Calculated properties

ordered Zr0.5Ti1.5Ta in P4/mmm, tetragonal was studied in optB86b-vdW, where its density of states N(E) averaged over approximately EF ± 0.2 eV equals 1.679 states/eV per atom.
SrAgZnGa2 in I-4m2, tetragonal was studied in DFT-r2SCAN, where its density of states N(E) averaged over approximately EF ± 0.2 eV equals 0.425 states/eV per atom, its orientationally averaged unscreened plasma frequency equals 5.796 eV, its bare in-plane plasma frequency ωp,ab equals 5.430 eV, its unscreened plasma frequency along c equals 6.465 eV, its product of resistivity and electron mean free path, averaged over directions equals 12.23 10⁻¹⁶ Ω m² and its (ρλ)_ab equals 12.58 10⁻¹⁶ Ω m².